Calculated properties

4H-CSi, Pd on the Si site, 4H, hexagonal Si site, charge state +2
functional: HSE06 (partly with r²SCAN force constants) + T-matrix
remark: not checked against measurements; the defect's scattering is probably a little low; a charged defect's resonance can depend on the cell's size; from a small supercell, whose images affect the defect strongly
first (lowest) phonon-scattering resonance frequency, from phase shifts, whether sharp or broad: 4.3 THz